Simulation summary

Q: What does DFT-r2SCAN give for the (10-11) surface of Mo3N2 (No. 166) (film thickness 7.3 Å)?
A: The surface energy is 2.7 J m-2.

Q: What does PET-OMAD-S (machine-learned potential) give for the (010) surface of InGa3P2As2 (No. 8) (film thickness 4.0 Å)?
A: The surface energy is 0.6 J m-2.

Q: What does EAM (force field) give for the (11-20) surface of Co3AgCu2 (P3m1) (5.1 Å film)?
A: The surface energy is 1.7 J m-2.

Task: estimate the TM result for the (100) surface of NbNiAs (No. 62) (film thickness 9.4 Å) (remark: doubtful: it includes the strain energy of another functional's geometry).
Answer: surface energy 2.7 J m-2

Task: estimate the DFT-r2SCAN result for the (001) surface of Ti2Nb2C3 (No. 12) (film thickness 5.3 Å).
Answer: surface energy 2.6 J m-2

Task: estimate the DFT-PBEsol result for the (100) surface of Zr2TiGeO8 (Imm2) (9.9 Å film).
Answer: surface energy 1.0 J m-2

Q: What does DFT-HSE06 give for the (100) surface of Ag2Al2SSe3 (No. 5) (film thickness 16.3 Å)?
A: The surface energy is 0.7 J m-2.

Q: What does DFT-r2SCAN give for the (001) surface of InAl8 (No. 139) (film thickness 4.0 Å)?
A: The surface energy is 0.9 J m-2.

Task: estimate the DFT-PBEsol result for the (100) surface of Y5SbBi4 (No. 87) (film thickness 9.8 Å).
Answer: surface energy 0.8 J m-2

Q: What does DFT-HSE06 give for the (001) surface of Hf2Nb2C3 (No. 12) (film thickness 10.7 Å) (remark: doubtful: it includes the strain energy of another functional's geometry)?
A: The surface energy is 2.5 J m-2.

Task: estimate the DFT-PBEsol result for the (11-20) surface of In2Ga3AsSb4 (R3m) (4.4 Å film).
Answer: surface energy 0.4 J m-2

Task: estimate the DFT-PBEsol result for the (100) surface of Ti4Fe (No. 87) (film thickness 10.6 Å).
Answer: surface energy 2.4 J m-2

Q: What does MS-PBEl give for the (010) surface of AgHg2InS4 (No. 8) (film thickness 6.2 Å) (remark: doubtful: it includes the strain energy of another functional's geometry)?
A: The surface energy is 0.1 J m-2.

Q: What does MACE-MPA-0 (machine-learned potential) give for the (11-20) surface of TiTaAlN (No. 187) (film thickness 4.5 Å)?
A: The surface energy is 2.1 J m-2.

Q: What does DFT-r2SCAN give for the (110) surface of Ti5Fe4Rh (P4/mmm) (8.3 Å film) (remark: doubtful)?
A: The surface energy is 2.3 J m-2.

Q: What does N12 give for the (110) surface of Ir5Pt (P4/mmm) (5.8 Å film) (remark: doubtful: it includes the strain energy of another functional's geometry)?
A: The surface energy is 2.9 J m-2.

Q: What does r2SCAN+rVV10 give for the (110) surface of ZrPbO4 (I41/a) (5.5 Å film)?
A: The surface energy is 1.6 J m-2.

Q: What does DFT-r2SCAN give for the (100) surface of WP2 (No. 12) (film thickness 11.1 Å)?
A: The surface energy is 1.6 J m-2.

Q: What does MACE-MPA-0 (machine-learned potential) give for the (010) surface of Ca3Ag2Ge4 (No. 12) (film thickness 6.5 Å)?
A: The surface energy is 0.8 J m-2.

Task: estimate the DFT-r2SCAN result for the (10-10) surface of ErAuSn (No. 186) (film thickness 4.0 Å).
Answer: surface energy 1.1 J m-2

Task: estimate the r2SCAN+SOC result for the (010) surface of Ru3Pt2Ag (Cm) (8.1 Å film) (remark: doubtful: it includes the strain energy of another functional's geometry).
Answer: surface energy 2.3 J m-2

Q: What does DFT-r2SCAN give for the (001) surface of LaIrAl2 (No. 63) (film thickness 11.0 Å)?
A: The surface energy is 1.4 J m-2.

Q: What does DFT-r2SCAN give for the (001) surface of HfCrP (Pnma) (14.9 Å film) (remark: doubtful: it includes the strain energy of another functional's geometry)?
A: The surface energy is 2.4 J m-2.

Task: estimate the DFT-r2SCAN result for the (100) surface of La2YNi2B2N3 (No. 139) (film thickness 5.5 Å).
Answer: surface energy 1.8 J m-2